DFT results

When LaY3Al4 [P4/mmm] is calculated with DFT-r2SCAN, the La 5d electron count per atom (filled states) is 2.5, the centroid of the occupied La 5d PDOS (E_F = 0) is -2.13 eV, the La 4f electron count per atom (filled states) is 0.2, the centroid of the occupied La 4f PDOS (E_F = 0) is -1.21 eV, the Y 4d electron count per atom (filled states) is 2.1 and the centroid of the occupied Y 4d PDOS (E_F = 0) is -2.10 eV.
When Sr2ICl3 [Amm2] is calculated with r²SCAN+rVV10, the I 5p electron count per atom (filled states) is 5.8, the band center ε_5p − E_VBM of occupied I states is -0.57 eV, the Cl 3p electron count per atom (filled states) is 5.8 and the band center ε_3p − E_VBM of occupied Cl states is -2.13 eV.
We ran r²SCAN+rVV10 on ZrPdTe2 [P21/c, no. 14] and found that its Te 5p electron count per atom (filled states) is 4.3 and its centroid of the occupied Te 5p PDOS (E_F = 0) is -2.88 eV.
We ran r²SCAN+rVV10 on AgSnAsTe3 [P21/m] and found that its As 4s electron count per atom (filled states) is 1.9, its band center ε_4s − E_VBM of occupied As states is -10.75 eV, its As 4p electron count per atom (filled states) is 3.0, its band center ε_4p − E_VBM of occupied As states is -4.00 eV, its Te 5s electron count per atom (filled states) is 1.8 and its band center ε_5s − E_VBM of occupied Te states is -11.08 eV.
We ran r²SCAN+U on K2Co(SO4)2·6H2O Tutton's salt and found that its K 3p electron count per atom (filled states) is 6.0, its band center ε_3p − E_VBM of occupied K states is -11.75 eV, its Co 3d electron count per atom (filled states) is 7.2, its band center ε_3d − E_VBM of occupied Co states is -1.91 eV, its H 1s electron count per atom (filled states) is 0.4 and its band center ε_1s − E_VBM of occupied H states is -7.61 eV.
When InZnY4 [P4/mmm, no. 123] is calculated with DFT-r2SCAN, the In 5p electron count per atom (filled states) is 2.4 and the centroid of the occupied In 5p PDOS (E_F = 0) is -1.87 eV.
We ran DFT-r2SCAN on PtRh2NiFe [P21/m, no. 11] and found that its Pt 5d electron count per atom (filled states) is 9.0 and its centroid of the occupied Pt 5d PDOS (E_F = 0) is -3.65 eV.
We ran r²SCAN+rVV10 on CrNiSe4 [P2/m, no. 10] and found that its Ni 3d electron count per atom (filled states) is 8.6, its centroid of the occupied Ni 3d PDOS (E_F = 0) is -2.57 eV, its Cr 3d electron count per atom (filled states) is 4.8, its centroid of the occupied Cr 3d PDOS (E_F = 0) is -2.01 eV, its Se 4p electron count per atom (filled states) is 4.4 and its centroid of the occupied Se 4p PDOS (E_F = 0) is -3.06 eV.
When SnMgBa3 [P21/c, no. 14] is calculated with DFT-r2SCAN, the Ba 5p electron count per atom (filled states) is 6.0, the centroid of the occupied Ba 5p PDOS (E_F = 0) is -14.58 eV, the Sn 5s electron count per atom (filled states) is 1.8, the centroid of the occupied Sn 5s PDOS (E_F = 0) is -6.89 eV, the Sn 5p electron count per atom (filled states) is 4.4 and the centroid of the occupied Sn 5p PDOS (E_F = 0) is -1.46 eV.
When Ba2Cu2Cm2Ti2O11 [P4/mmm, no. 123] is calculated with r²SCAN+U, the Cm 5f PDOS per atom integrated over occupied states is 7.1, the center of gravity of occupied Cm 5f states relative to the valence band edge E_v is -1.85 eV, the Ti 3d electron count per atom (filled states) is 1.9, the band center ε_3d − E_VBM of occupied Ti states is -4.38 eV, the O 2p electron count per atom (filled states) is 5.0 and the band center ε_2p − E_VBM of occupied O states is -3.26 eV.
We ran DFT-r2SCAN on Cs2TiI6O18 [R-3, no. 148] and found that its Cs 5p electron count per atom (filled states) is 6.0, its band center ε_5p − E_VBM of occupied Cs states is -5.50 eV, its Ti 3d electron count per atom (filled states) is 1.9, its band center ε_3d − E_VBM of occupied Ti states is -3.55 eV, its I 5p electron count per atom (filled states) is 2.2 and its band center ε_5p − E_VBM of occupied I states is -4.94 eV.
We ran DFT-r2SCAN on Zn2Sr3Ba2 [Cmmm, no. 65] and found that its Ba 5p electron count per atom (filled states) is 6.0, its centroid of the occupied Ba 5p PDOS (E_F = 0) is -14.47 eV, its Zn 3d electron count per atom (filled states) is 10 and its centroid of the occupied Zn 3d PDOS (E_F = 0) is -7.13 eV.
We ran DFT-r2SCAN on GaMoHf [Imma, no. 74] and found that its Ga 4p electron count per atom (filled states) is 2.3 and its centroid of the occupied Ga 4p PDOS (E_F = 0) is -3.33 eV.
When RbK2IF8 [I-4m2] is calculated with DFT-r2SCAN, the F 2p electron count per atom (filled states) is 5.6 and the band center ε_2p − E_VBM of occupied F states is -2.11 eV.
We ran DFT-r2SCAN on ZnRh2W [P4/mmm, no. 123] and found that its W 5d electron count per atom (filled states) is 4.8, its centroid of the occupied W 5d PDOS (E_F = 0) is -3.01 eV, its Rh 4d electron count per atom (filled states) is 8.4, its centroid of the occupied Rh 4d PDOS (E_F = 0) is -2.84 eV, its Zn 3d electron count per atom (filled states) is 10 and its centroid of the occupied Zn 3d PDOS (E_F = 0) is -7.09 eV.
When Ag2Sb2S5 [P-1, no. 2] is calculated with DFT-r2SCAN, the Ag 4d electron count per atom (filled states) is 9.8, the band center ε_4d − E_VBM of occupied Ag states is -3.58 eV, the Sb 5s electron count per atom (filled states) is 1.9, the band center ε_5s − E_VBM of occupied Sb states is -8.65 eV, the Sb 5p electron count per atom (filled states) is 2.4 and the S 3p electron count per atom (filled states) is 4.6.